Calculated properties

According to HSE, ordered Sc0.25Ga0.25Al0.5N (space group P1, No. 1) has an energy relative to the Pm order with 46% unlike pairs of -2.686 meV/atom.